Simulation summary

With transition-state theory with Eckart tunneling on PW6B95-D3(BJ)//ωB97X-D3(BJ), we obtain for the gas-phase silylation TiCl4 + Si2H6 → Ti(SiH3)Cl3 + SiH3Cl (remark: not checked against measurements) a log10 of the rate constant in cm³ molecule⁻¹ s⁻¹ (100 °C, high-pressure limit) of -35.9, a log10 of the rate constant in cm³ molecule⁻¹ s⁻¹ (200 °C, high-pressure limit) of -31.3, a log10 of the rate constant in cm³ molecule⁻¹ s⁻¹ (300 °C, high-pressure limit) of -28.2 and a log10 of the rate constant in cm³ molecule⁻¹ s⁻¹ (400 °C, high-pressure limit) of -26.0. With rev-vdW-DF2 on r2SCAN+rVV10 geometries, we obtain for the reaction Si-O + H2O → Si-OH + H-O of one molecule with one Si-O bond in amorphous-phase CaMgSi2O6 (at one 1.68 Å bond picked as typical, with the attacked Si bonded to 4 O, and the leaving O to 2 Si and 1 Ca at angles of 89° and 124° to the bond) (remark: the same calculation in r2SCAN+rVV10 missed its lab check on reaction energies; a learned potential made the glass; other bonds change too; the search is unsure in glasses with a metal; includes a lasting rearrangement of the glass) a reaction energy (from the free gas and the empty glass, negative if favourable) of 0.49 eV. Calculations on an O atom (bonded to H and C; donating an H bond to O) of intact adsorbed HCOOH on InGaZnO4 (amorphous, bare surface) (coverage 0.86 per nm²) with r2SCAN on r2SCAN+rVV10 geometries (remark: one small patch, and a learned potential made the glass; at best metastable, as a reacted form is lower) yield a Bader charge of O (ground state) of -1.23 e, a Bader charge of O (with the core hole, counting its charge) of -0.74 e and an adsorbate's gain of Bader electrons with the core hole (which overstates the charge transfer) of 0.18. With r2SCAN + Landauer transport, we obtain for Sn at the Σ3 (111) symmetric tilt boundary about [1-10] in bcc Mo (substituting for Mo, 2.91 solute atoms per nm²) (remark: this method missed its lab check on pure metals' clean boundaries; may not be converged) a specific resistance added to the clean boundary's of 0.186 fΩ m², a specific resistance of 0.972 fΩ m², a mean electron reflection probability of 54.0 % and a Landauer conductance per area of 0.5558 ×10¹⁵ S/m². With RPBE//rev-vdW-DF2, we obtain for the reaction Al(C2H5)2I* → Al(C2H5)I* + C2H5* on Al/Sc-terminated Al3Sc(111) an energy of the transition state relative to the gas-phase reactant of 0.05 eV. With HISS, we obtain for a Si DB backed by three O atoms near the Si0.75Ge0.25(001)/SiO2 interface, Si0.75Ge0.25 strained to Si (3.6 Å into the amorphous SiO2 from interface 2, total charge 0, reaction: Si-H + H2O → Si-OH + H2) (remark: one path at one site in one model; an end point may not be fully relaxed; the path dips below its start; the products have a lower arrangement; not checked against measurements) a reaction energy (final less initial state) of -0.42 eV. With scalar-relativistic r2SCAN, we obtain for a pair of neutral B and V atoms in vacuum (lowest electronic state found, spin-unrestricted) an expectation value of S² (1.4 Å apart) of 2.02, an expectation value of S² (1.5 Å apart) of 2.04 and an expectation value of S² (1.6 Å apart) of 2.10. Calculations on the perovskite polymorph of BaSnO3 ((111) film at +2% biaxial strain, space group R-3c, pseudocubic axes a ≤ b ≤ c) with LDA (remark: not checked against measurements; functionals give different space groups) yield a lattice constant a of 4.122 Å, a lattice constant b of 4.122 Å, a lattice constant c of 4.122 Å, a volume per formula unit of 69.97 Å³, a mean bond angle at the anions that join octahedra of 172.2 degrees and a largest deviation of a cell angle from 90° of 1.3 degrees. With scalar-relativistic r2SCAN, we obtain for an isolated pair of neutral As and Hg atoms (lowest electronic state found, head-on collision, by centre-of-mass energy) (remark: not checked against measurements) a distance of closest approach (at 1 eV) of 2.168 Å, a distance of closest approach (at 3 eV) of 1.935 Å, a distance of closest approach (at 10 eV) of 1.684 Å, a distance of closest approach (at 30 eV) of 1.440 Å, a distance of closest approach (at 100 eV) of 1.171 Å and a distance of closest approach (at 300 eV) of 0.935 Å. Calculations on Ta–N bond scission by HF(aq) in the TaO(OH)2-NHTaO(OH)2 cluster model of an oxidized Ta nitride surface (3 further explicit waters, etchant at 1 mol/L, a path on which the metal first binds the new group) with r2SCAN-D4/SMD//B3LYP-D4 (remark: this method missed its lab check; the change with temperature is unreliable; B3LYP-D4 and ωB97M-V disagree, so the saddle may be misplaced; a lower path may exist; the metal has fewer neighbors than in many solids, so may react far more easily than its film; the metal may hold too few waters; ωB97M-V's barriers on metals are below measured ones; forms with a further bridge, which can be much lower, were left out) yield a log10 of the Eyring rate per bond in s⁻¹ (80 °C, 1 mol/L of etchant) of -7.9. With PBE0-D3(BJ)//ωB97X-D3(BJ), we obtain for the gas-phase dissociative electron attachment e⁻ + MoF5(SMe) → MoF5 + SMe⁻ (remark: not checked against measurements) a thermochemical threshold energy at 0 K of -0.37 eV. With r²SCAN, we obtain for an aluminum interstitial in TaN (P-6m2) a Bader charge of Al of 1.54 e, a magnetic moment of Al of 0.0 μB, a relaxation volume of 15.0 Å³ and a shortest Al-N distance of 1.80 Å. Calculations on N(CH3)3 adsorbed on Al/Co-terminated CoAl(110) with detailed balance with unit sticking on rev-vdW-DF2 (remark: this method missed its lab check on binding energies) yield a log10 of the desorption rate constant in s⁻¹ (200 °C) of 7.6, a log10 of the desorption rate constant in s⁻¹ (300 °C) of 9.1 and a log10 of the desorption rate constant in s⁻¹ (400 °C) of 10.2. With r2SCAN+rVV10 with HSE06 band edges, we obtain for substitutional gallium on the arsenic site in As2Se3 (C2/m) (on the 4i site with 6 Se neighbours at a mean 2.68 Å) (remark: a charge may not be stable; a further charge may be stable; a lower state may be missing; this method missed its lab check) a lowest stable charge of -2 e. With PBEsol + a Boltzmann size-effect model, we obtain for tetragonal Mo5Si3 (averaged over orientations, single crystal with fully diffuse surfaces) (remark: not checked against measurements; its bulk resistivity comes from a calculation that missed its lab check) a thin-film resistivity at 295 K (5 nm thick) of 59.3 μΩ cm, a thin-film resistivity at 295 K (10 nm thick) of 51.2 μΩ cm, a thin-film resistivity at 295 K (20 nm thick) of 47.3 μΩ cm and a thin-film resistivity at 295 K (50 nm thick) of 45.2 μΩ cm. With r2SCAN+rVV10, we obtain for a single Co atom adsorbed on Ru(0001) with a monolayer of H in the fcc hollow sites a distance to the nearest H atom (at its lowest site) of 1.80 Å, a height above the clean surface's outermost atom (at its lowest site) of 0.93 Å, a Bader charge (at its lowest site) of 0.51 e and a magnitude of its Hirshfeld spin moment (at its lowest site) of 2.00 μB. With HSE06 ΔSCF on r2SCAN+rVV10 geometries, we obtain for a surface Si atom (bonded to 3 Si, and to O of the adsorbate; 0.5 Å below the adsorbate-free surface's top heavy atom) beside intact adsorbed H2O on bare (100)-oriented silicon surface with asymmetric dimers in a primitive (2×2) pattern (coverage 0.85 per nm²) a core-level Si 2p3/2 binding energy (from the vacuum level of the adsorbate-free surface, calibrated to one measured line) of 105.32 eV and a core-level Si 2p3/2 binding-energy shift (relative to the substrate's own line) of 1.02 eV. With r2SCAN+rVV10, we obtain for the reaction O-Zr(C5H5)(NMe2)2* + H → O-Zr(C5H5)(NMe2)* + HNMe2 (ligand's removal by a hydrogen atom; following O-H* + ZrCp(NMe2)3 → O-Zr(C5H5)(NMe2)2* + HNMe2; the grafted Zr is bonded to one O of the surface) on α-cristobalite SiO2(101) with 4.9 single silanols per nm² (1.63 nm² cell) (remark: not checked against measurements; other bonds change too) a reverse barrier (from the adsorbed products) of 1.48 eV and an overall barrier (largest rise from any state to a later one, desorption included) of 1.20 eV. Calculations on a Si atom (bonded to 1 H at 1.49 Å, 1 O at 1.64 Å and 2 Si at 2.32 to 2.33 Å; 0.6 Å into the Si from the interface) in a stack of HfO2 on Si(001) with r2SCAN ΔSCF on HSE06 geometries (remark: atoms' shifts narrowly missed their lab check; one small model of the interface; the frozen core made Si's shifts 12% too large in test molecules) yield a core-level Si 2p binding-energy shift (relative to the mean line inside the Si) of 0.91 eV. Calculations on φ-AgIn2 (I4/mcm) with RPBE (remark: not checked against measurements) yield an electron-phonon coupling constant λ of 0.837, a transport electron-phonon coupling constant λ_tr (along a) of 0.754, a transport electron-phonon coupling constant λ_tr (along c) of 0.779 and a logarithmic average phonon energy ω_log of 6.39 meV. With RPBE + transition-state theory with a kT/h prefactor, we obtain for a Si DB backed by three Si atoms near the Si(001)/Si2N2O interface (1.0 Å into the Si from interface 2, total charge 0, reaction: Si-H + H′2 → Si-H′ + HH′) (remark: one path at one site in one model; the same calculation in HSE06 missed its lab check) a log10 of the zero-point-corrected forward rate per second (at 125 °C) of -8.4, a log10 of the zero-point-corrected forward rate per second (at 400 °C) of 0.5, a log10 of the zero-point-corrected reverse rate per second (at 125 °C) of -8.4 and a log10 of the zero-point-corrected reverse rate per second (at 400 °C) of 0.6. With r2SCAN+rVV10, we obtain for the reaction GeH4(g) → GeH3* + H* (dissociative adsorption) at neighbouring atoms of two dimers in one row (bare Ge and bare Ge) on clean Si(001)-2×1 (2.36 nm² cell) (remark: not checked against measurements; a state with two lone dangling bonds may have a lower, spin-polarized form) a reaction energy (from the separated reactants to the product) of -1.66 eV. Calculations on interstitial C in α-GeSe (Pnma) (in the growth that favours it most, with chemical potentials relative to the elements of 0 eV for C) with r2SCAN+rVV10 with HSE06 band edges (remark: a lower state may be missing; not converged with the cell's size; not checked against measurements) yield a formation energy with Fermi level at valence band top (charge 0) of 3.70 eV. Calculations on one added water molecule (whole or as two hydroxyls) in amorphous Ga-Zn oxide (Ga:Zn = 5:1) (at a site beside a void where it rests at charge 0 as two hydroxyls, with O bonded to Ga at 1.97 Å, Ga at 2.08 Å, Ga at 2.11 Å, and O bonded to Ga at 1.86 Å, Ga at 2.15 Å) with r²SCAN (remark: a learned potential made the glass; not checked against measurements, and a related check on crystals missed; one site in one model) yield an energy as two hydroxyls less that as the whole molecule of -0.17 eV.